Computed values

r2SCAN+D4 gives LaTeO3F [P-1] a hole effective mass mh* harmonically averaged over directions of 1.792 m_0. Hartree-Fock gives ordered HgSe₀.₄Te₀.₆ [#160] a cell volume per atom of 35.2 Å³ per atom. LDA gives Au₂Pt₄CdMg₅ [#139] (P = 10 GPa) a cell volume per atom of 14.8 Å³ per atom. MACE-MPA-0 (machine-learned potential) gives Zn₃Mg₂STe₄ [#160] a formation energy from the elements of -0.73 eV atom⁻¹. PBEsol predicts that GaAlP₂O₈ [#8] has a minimum optical phonon frequency ω_min at the Γ point (imaginary modes negative) of -192.8 1/cm, an average high-frequency dielectric constant of 2.965 and a zero-frequency electronic refractive index (directional average) of 1.722. LDA predicts that WSc₆O₁₂ [#148] (applied [11̄00]–[0001] shear of +5.4%) has a strain-induced change in total energy of 9.842 meV per atom and a shear component of the stress tensor of 5.382 GPa. HSE06 gives Cr₃Si [#223] a formation energy from the elements of 0.45 eV atom⁻¹. Experiment gives it a formation enthalpy of -0.325 eV/atom (298 K). HISS gives GaAgMg₂Te₄ [#121] (+3% [001] uniaxial strain) a cell volume per atom of 32.2 Å³ per atom. PET-MAD-S 1.6 (machine-learned potential) gives Zn₂CuLi [#194] a minimum optical phonon frequency ω_min at the Γ point (imaginary modes negative) of -35.58 1/cm. HSE06 predicts that A15 W ((001) plane strained biaxially by -0.75%) has a calculated energy gap of 0.00 eV. Experimentally, unstrained W (β, Pm-3n) has a band gap of 0 eV (a metal, no gap). r2SCAN gives AuNb₂Hf [#123] (remark: doubtful) a mean carrier speed at the Fermi energy of 3.210 10⁵ m/s. AM05 predicts that Sc2AuCu [Fm-3m] has a formation energy from the elements of -0.52 eV atom⁻¹. PBEsol gives NiPtZr₂Ge₂ [#160] a hole effective mass mh* harmonically averaged over directions of 0.697 m_0, a VRH shear modulus G of 72.07 GPa, a Hill-averaged Young's modulus of 187.0 GPa, a C11 of 249.4 GPa and a C12 of 108.9 GPa. LDA predicts that Cs₂SbOCl₅ [#107] (remark: doubtful: it includes the strain energy of another functional's geometry) has a formation energy from the elements of -1.54 eV atom⁻¹. PBEsol gives GaAl2N3 [I-4m2] a static dielectric constant κ of 9.0. r2SCANh predicts that ZnCd₄SeTe₄ [#160] has a calculated energy gap of 1.39 eV.